BaMnNbO5 (space group P-1) by r2SCAN+U → mass per unit volume 5.61 g/cm^3
MgThN₂ (space group R-3m) by HSE → calculated direct gap Eg^dir 3.19 eV
NdAlBi2 (space group I4122) by r²SCAN (remark: 4f moments left out) → total magnetic moment per atom 0.0 μB/atom
Ni₂WO₆ (space group C2/c) by r2SCAN+U → volume 12 Å3/atom
Mn₂Tl₃As₂ (space group I4/mmm) by r²SCAN → bulk modulus K 39 GPa
AgPtAuO₂ (space group P2/m) by r²SCAN (remark: the magnetic order is undecided) → maximum local moment m_max 0.23 μB, net magnetization 0.02 T, abs((N_↑ − N_↓)/(N_↑ + N_↓)) at EF 16 %, lowest energy among non-FM spin configurations, referenced to FM 0.0 meV per magnetic atom
CrSeI (space group P3m1), (10-13)-oriented surface by r2SCAN+rVV10 (remark: may be polar) → surface energy 0.4 J/m2
cubic GeV₄S₈ by r²SCAN → formation energy from the elements -1.0 eV/atom
BeNiHfS4 (space group Pnma) by r2SCAN+rVV10 → maximum local moment m_max 1.41 μB, net magnetization 0.00 T, lowest energy among non-FM spin configurations, referenced to FM -6 meV per magnetic atom
In₁₃P₁₁S₃ (space group Cc) by HSE06, with r2SCAN's spin-orbit correction → calculated bandgap of the PV cell absorber 1.52 eV
Ce₃EuErN₅ (space group P2₁/m) by r²SCAN (remark: 4f moments left out; the magnetic order is undecided) → maximum local moment m_max 6.47 μB, net magnetization 0.62 T, abs((N_↑ − N_↓)/(N_↑ + N_↓)) at EF 80 %, lowest energy among non-FM spin configurations, referenced to FM 1 meV per magnetic atom
BaLaTaVO₆ (space group P1), double counting: following, kelvin: 600 by r2SCAN+DMFT at 600 K → magnetic-ion contribution to the states at the poorer edge of the DMFT gap (0 if there is no gap or a wide band sets it) 4 %